First-principles data

crystal, system, theory, remark, result
SiO₂(101) surface (α-cristobalite) bearing 4.9 OH/nm² as single silanols, "reaction O-TaCl4* + Si2H6 → O-TaHCl3* + SiH2(SiH3)Cl (ligand swap with a co-reactant; following O-H* + TaCl5 → O-TaCl4* + HCl; the grafted Ta is bonded to one O and one OH of the surface), 1.63 nm² cell", RPBE//r2SCAN+rVV10, not checked against measurements, "activation barrier (from the adsorbed state) 0.82 eV; transition-state energy (relative to the separated reactants) 1.01 eV; reverse barrier (from the adsorbed products) 0.65 eV; overall barrier (largest rise from any state to a later one, desorption included) 1.01 eV"
slab of Si(111) whose top-layer atoms are each capped with one H, "etch step (*Si)GeH2(OH) → *Si(OH) + GeH2(g) (GeH2 leaving), 1.15 nm² cell", rev-vdW-DF2//r2SCAN+rVV10, r2SCAN+rVV10 missed its lab check on barriers; the products lie above the transition state; the saddle covers only part of the step, "activation barrier 1.08 eV; overall barrier (largest rise from any state to a later one, desorption included) 1.48 eV"
a-Si₃N₄ with an areal density of 4.3 per nm² for NH₂ and 4.3 per nm² for NH, "reaction N-H* + EtI → N-C2H5* + HI (EtI = iodoethane), 1.16 nm² cell", optB88-vdW//r2SCAN+rVV10, r2SCAN+rVV10 missed its lab check on barriers; its edge-sharing tetrahedra may be unusually reactive; one patch of a glass that a learned potential made; the slab has a lower form, activation barrier (from the adsorbed state) 1.17 eV; transition-state energy (relative to the separated reactants) 0.52 eV